DFT results

BiAs3Se2Te4 (Imm2), in the BiSb3Se2Te4 lattice / DFT (PBEsol) / mean distance to the closest neighbouring atom 2.915 Å / As-site bond length averaged over the 6 nearest neighbours 3.071 Å
Ti5C2N3 (R-3m), in the Hf5C2N3 lattice / DFT (PBE) / mean distance to the closest neighbouring atom 2.270 Å / Ti-site bond length averaged over the 6 nearest neighbours 2.292 Å
CaLu2ZrCu4 (R-3m), under uniaxial strain of +1.5% in the [0001] direction, other dimensions fixed / DFT (PBE) / mean distance to the closest neighbouring atom 2.843 Å / minimum distance from Zr to its nearest neighbors 2.786 Å / maximum first-shell bond length around zirconium 2.882 Å
ordered Sn0.5Ge0.5Te (R-3m), sheared by +4.5% between the [1-100] and [0001] axes / DFT (PBEsol) / mean distance to the closest neighbouring atom 2.952 Å / minimum distance from Ge to its nearest neighbors 2.917 Å / maximum first-shell bond length around germanium 3.004 Å
Na2PtGeO4 (P-3m1), in the Na2NiGeO4 lattice / DFT (PBEsol) / mean distance to the closest neighbouring atom 2.050 Å / Pt-site bond length averaged over the 6 nearest neighbours 2.045 Å
ordered Hf0.4Zr0.2Ti0.4N (R-3m), under uniaxial strain of +1.5% in the [0001] direction, other dimensions fixed / DFT (PBE) / mean distance to the closest neighbouring atom 2.214 Å / minimum distance from N to its nearest neighbors 2.179 Å / maximum first-shell bond length around nitrogen 2.279 Å
manganese(II) oxide (MnO) (R-3m), under uniaxial strain of +2% in the [11-20] direction, other dimensions fixed / DFT (PBEsol) / mean distance to the closest neighbouring atom 2.184 Å / minimum distance from Mn to its nearest neighbors 2.184 Å / maximum first-shell bond length around manganese 2.207 Å
PbSi2CGe2 (P3m1), in the HfSi2CGe2 lattice / DFT (PBE) / mean distance to the closest neighbouring atom 2.181 Å / Pb-site bond length averaged over the 10 nearest neighbours 3.104 Å